DFT results

compound & symmetry & theory & remark & result \\
\hline
Ni2RuWRe2O11F & No. 2 & r2SCAN & - & E_hull (compound itself excluded from the hull) 56 meV/atom \\
ScGa3O6 & R-3 & r2SCAN & - & E_hull (compound itself excluded from the hull) 46 meV/atom \\
LiBeAl3Si33C36 & No. 8 & r2SCAN & - & E_hull (compound itself excluded from the hull) 42 meV/atom \\
intermetallic Hf3Au4Sn4 & No. 31 & r2SCAN & with spin-orbit coupling & E_hull (compound itself excluded from the hull) 107 meV/atom \\
NaCa3Mn4HSi8O23 & No. 1 & r2SCAN+U & - & E_hull (compound itself excluded from the hull) 17 meV/atom \\
titanium nitride Ti9N7 & No. 12 & r2SCAN & - & E_hull (compound itself excluded from the hull) 6 meV/atom; cohesive energy (E_coh) 6.52 eV atom⁻¹; total density of states (TDOS) at EF 0.47 per eV per atom \\
SrLaAlGeO6 & No. 129 & r2SCAN & - & E_hull (compound itself excluded from the hull) 22 meV/atom \\
VSbO5 & No. 19 & r2SCAN+U+rVV10 & - & E_hull (compound itself excluded from the hull) -13 meV/atom \\